DFT results

adsorbate-free Rh(111), surface Rh atom (bonded to H and 9 Rh, and to C of the adsorbate; level with the adsorbate-free surface's top heavy atom; one of 2 alike) beside reacted GaEt3 (split into C2H5Ga (on Rh) and 2 × C2H5 (on Rh)), areal coverage of 1.01 per square nanometer; r2SCAN+rVV10 (remark: other products may be lower); bond length Rh-H 1.88 Å; shortest bond length Rh-Rh 2.63 Å; longest bond length Rh-Rh 2.72 Å; bond length Rh-C (to the adsorbate) 2.41 Å